Computed values

When In3Ga3Al2N8 (Cm) is calculated with r2SCAN+rVV10, the effective mass of electrons is 0.14 m0.
When triclinic Al5In3Ga4As12 (P1, #1) is calculated with r2SCAN, the effective mass of electrons is 0.08 m0.
We ran r2SCAN on tetragonal LaGe2NbO8 (I-4m2, #119) (remark: doubtful) and found that its effective mass of electrons is 2.75 m0.
We ran PBE+D3 on rhombohedral InAlGa2O6 (R3, #146) and found that its effective mass of electrons is 0.26 m0.
We ran PBE on rhombohedral Lu3AlO6 (R-3, #148) and found that its effective mass of electrons is 0.40 m0.
We ran PBE on monoclinic MgCdZn2Sn2O8 (Pm, #6) and found that its effective mass of electrons is 0.21 m0.
When tetragonal ordered Sc0.5In0.5N (P4/mmm, #123) is calculated with SCAN, the effective mass of electrons is 0.14 m0.
When tetragonal BiAsF10 (P4/m, #83) is calculated with PBE+D3, the effective mass of electrons is 1.27 m0.